r2SCAN run on monoclinic K3PuO4(OH)2·2H2O (P2_1/c) finished: N_V (300 K) = 1e+20 per cm³, energy offset ΔE to the next same-spin valence band = 0.05 eV, energy separation between the spin-up and spin-down valence-band maxima = 0.14 eV
r2SCAN run on Y3SbP2 (P-3m1), 121Sb Mössbauer spectrum finished: Sb isomer shift δ (vs. InSb) = 1.28 mm/s, Mössbauer quadrupole coupling of antimony = 0.86 mm/s, electric field gradient V_zz at Sb = -1.96 ×10²¹ V/m², η_Q(Sb) = 0.00
r2SCAN+rVV10 shifted to the HSE06 gap run on Ra2PBr (R-3m) finished: static index of refraction (electronic only) = 2.29, ion-clamped dielectric constant = 5.25, RI at 589 nm = 2.65, optical anisotropy Δn in the long-wavelength limit = 0.025, optical birefringence at 589 nm = 0.122, direct-transition absorption onset at α = 1 × 10⁴ cm⁻¹ = 1.95 eV
r2SCAN+rVV10 run on monoclinic Br2 Cl4 Cs2 Tc1 (C2/m) finished: maximum local spin magnetic moment μ_spin within a sphere = 2.06 μB
r2SCAN run on tetragonal Ce1 F2 S2 Y1 (P4mm) finished: 5d-projected electron count per Ce site in the occupied bands = 1.3, Ce 5d-band center vs. E_F (occupied states) = -4.48 eV, 4f-projected electron count per Ce site in the occupied bands = 1.2, Ce 4f-band center vs. E_F (occupied states) = -0.51 eV, 4d-projected electron count per Y site in the occupied bands = 1.2, Y 4d-band center vs. E_F (occupied states) = -4.48 eV
r2SCAN run on tetragonal Au6 Ge1 Mg1 (I4/mmm) finished: g(E_F) = 0.31 per eV per atom
r2SCAN run on monoclinic P4 Ta1 V1 (Cm) finished: interband contribution to ε_2 at 0.5 eV = 18, interband contribution to ε_2 at 0.75 eV = 20, interband contribution to ε_2 at 1 eV = 17, interband contribution to ε_2 at 1.25 eV = 14, interband contribution to ε_2 at 1.5 eV = 14, interband contribution to ε_2 at 2 eV = 18
r2SCAN run on orthorhombic Rh5 Sn2 Y1 (Immm) (remark: elastically unstable) finished: volumetric mass density = 9.64 g/cm³